[r2SCAN] m-phase HfO2(001) contacted on both sides by Ti3AlC(001), added Si atom (bonded to 1 C at 1.99 Å, 2 Al at 2.72 to 2.73 Å and 1 Hf at 3.22 Å; in the electrode's outer plane) at Si on Ti's site (in the electrode's outer plane) in a stack (remark: one small model of the interface; atoms move off their sites; the stack's own moments are left out): silicon net charge from Bader partitioning of the ground-state density = -0.55 e
[optB88-vdW//rev-vdW-DF2] an adlayer of NiCp on Al-terminated NiAl(100), 1.0 nm² cell (remark: not checked against measurements): average formation energy per adsorbate at a coverage of 1.0 nm⁻², relative to bulk Ni and gas-phase CH4 and H2 = 3.52 eV, average formation energy per adsorbate at a coverage of 2.0 nm⁻², relative to bulk Ni and gas-phase CH4 and H2 = 3.59 eV, average formation energy per adsorbate at a coverage of 3.0 nm⁻², relative to bulk Ni and gas-phase CH4 and H2 = 3.69 eV, average formation energy per adsorbate at a coverage of 4.0 nm⁻², relative to bulk Ni and gas-phase CH4 and H2 = 4.18 eV
[DD-PBE0 on HSE06 geometries] beta-Ga2O3 (C2/m, monoclinic), interstitial C, defect charge +1, electron spin 1/2, point symmetry ~C1 (remark: this charge is never the stable one): N↑ − N↓ summed over all C atoms = 0.66 electrons, N↑ − N↓ summed over all Ga atoms = 0.09 electrons, N↑ − N↓ summed over all O atoms = 0.25 electrons
[LAK on r2SCAN geometries] amorphous gallium zinc oxide with an atomic Ga:Zn ratio of 5:1, O atom (bonded to 2 Ga and 1 Zn at 1.84 to 1.96 Å), quenched, defect-free, sample ID 6 (remark: such values missed their lab check; a learned potential made the glass): ¹⁷O quadrupolar coupling constant C_Q = 3.52 MHz
[detailed balance with unit sticking on rev-vdW-DF2] CH3CH2CH3(ads) on Ni2Al3(10-11) with Al termination (remark: this method missed its lab check on binding energies): log10 of the thermal desorption rate constant k_des in s⁻¹ at 200 °C = 11.9, log10 of the thermal desorption rate constant k_des in s⁻¹ at 300 °C = 12.3, log10 of the thermal desorption rate constant k_des in s⁻¹ at 400 °C = 12.6
[r2SCAN] diffusion of phosphorus in bulk ruthenium (remark: this method missed its lab check): Qd, including any defect formation = 3.62 eV
[RPBE//r2SCAN+rVV10] amorphous Si2N2O with 1.7 NH2/nm², 3.4 OH/nm² and 3.4 NH/nm², after uptake of 6.8 HF/nm², removal of one surface atom as SiF4(g), 1.18 nm² supercell (remark: not checked against measurements; a rebuilt layer, which a real surface needn't reach; an upper bound; one patch of a glass that a learned potential made; the starting surface has a lower form): ΔE_removal at the most favorable site found, with any ligands drawn from the surface = 1.29 eV
[transition-state theory on HSE06-D3(BJ)//r2SCAN+rVV10 with a ωB97M-V cluster correction] β-Si3N4(0001) with 6.0 NH2 and 6.0 NH per nm², reaction N-H* + Al(OMe)3 → N-Al(OMe)2* + MeOH (first ligand exchange), 1.50 nm² cell (remark: r2SCAN+rVV10 missed its lab check on barriers; a higher saddle may lie on the way; a lower path may exist): decadic logarithm of the unimolecular rate constant (s⁻¹) for reaction of the adsorbed complex at 100 °C = -9.7, decadic logarithm of the unimolecular rate constant (s⁻¹) for reaction of the adsorbed complex at 200 °C = -5.3, decadic logarithm of the unimolecular rate constant (s⁻¹) for reaction of the adsorbed complex at 300 °C = -2.5, decadic logarithm of the unimolecular rate constant (s⁻¹) for reaction of the adsorbed complex at 400 °C = -0.5